Computed values

Compound & Space group & Theory & Remark & Result \\
\hline
SrVNO2 & Ima2 & PET-OMAD-S (machine-learned potential) & without LO-TO splitting & highest optical phonon frequency at Γ 941 cm^-1 \\
Zn2Cd3SSe4 & Imm2, #44 & PET-MAD-S 1.6 (machine-learned potential) & - & formation enthalpy -0.8 eV per atom \\